Calculated properties

crystal	symmetry	method	⟨ρλ⟩ (orientational average) [10⁻¹⁶ Ω m²]	basal-plane ρλ [10⁻¹⁶ Ω m²]	c-axis resistivity scaling figure of merit (ρ0λ) [10⁻¹⁶ Ω m²]	VRH Poisson's ratio	longitudinal wave velocity of the polycrystalline aggregate [km s⁻¹]	polycrystalline shear wave velocity [km s⁻¹]
BaYTe2	No. 166	PBEsol	21.88	20.29	25.94	0.274	3.723	2.078